harmonic transition-state theory on RPBE//rev-vdW-DF2 predicts that the surface step CHCHCHCHC* + O* → CCHCHCHC* + OH* on the (10-11) face of ruthenium has a log10 of the forward rate constant in s⁻¹ at 200 °C, per site at unit coverages of -0.2, a log10 of the forward rate constant in s⁻¹ at 300 °C, per site at unit coverages of 2.1, a log10 of the forward rate constant in s⁻¹ at 400 °C, per site at unit coverages of 3.8 and a common logarithm of the rate constant of the back reaction in s⁻¹ per site, at 300 °C and unit coverages of 4.2.
harmonic transition-state theory on r²SCAN+rVV10//rev-vdW-DF2 predicts that the reaction MoO2Cl2* → MoOCl2* + O* on Mo(321) precovered with 10.8 O per nm² (1.11 nm² cell) (remark: the same calculation in rev-vdW-DF2 missed its lab check on clean surfaces' barriers; the layer rearranges into a higher form than its reference, and a lower one may exist; an adsorbed state may be short-lived; the barrier may be far too high, as the path may not begin at the reactant's lowest pose; the saddle has no imaginary mode on a rigid slab; an earlier saddle may be higher; may be too fast, as any rise to the separated fragments isn't counted) has a lg(k_fwd/s⁻¹) at 200 °C of 4.4, a lg(k_fwd/s⁻¹) at 300 °C of 5.9 and a lg(k_fwd/s⁻¹) at 400 °C of 6.9.
harmonic transition-state theory on r²SCAN+rVV10//rev-vdW-DF2 predicts that the surface step C2H5* + O* → CH3CH* + OH* on the (111) face of rhodium (remark: the same calculation in rev-vdW-DF2 missed its lab check on barriers; the slab's lower magnetic state isn't used) has a log10 of the forward rate constant in s⁻¹ at 200 °C, per site at unit coverages of 0.2, a log10 of the forward rate constant in s⁻¹ at 300 °C, per site at unit coverages of 2.4, a log10 of the forward rate constant in s⁻¹ at 400 °C, per site at unit coverages of 4.0 and a common logarithm of the rate constant of the back reaction in s⁻¹ per site, at 300 °C and unit coverages of 0.5.